a Si dangling bond (backed by two O and one Si) with added S near the interface of SiO2 on Si(001) (model 2), 0.9 Å into the amorphous SiO2 from interface 1; HISS (remark: one site in one model; a nearby site is lower; a lower state of another sort isn't counted; the site was built around H, so may be tight; a lower structure may be missing; the passivant also bonds to other atoms; includes a wider rearrangement of the stack; not checked against measurements); binding energy (positive if bound) relative to a free S atom (charge -1 before and after) 4.90 eV
an O vacancy with added S near the interface of monoclinic HfO2(001) on amorphous SiO2, 0.2 Å into the monoclinic HfO2 from interface 1; HISS (remark: one site in one model; not checked against measurements); binding energy (positive if bound) relative to a free S atom (charge 0 before and after) 5.06 eV; binding energy (positive if bound) relative to a free S atom (Fermi level at the CBM of monoclinic HfO2) 4.34 eV